* BaSrRu2O6 (space group Imm2), +1.5% uniaxial strain along [001]: HSE06 hybrid DFT computed band-gap energy 0.0 eV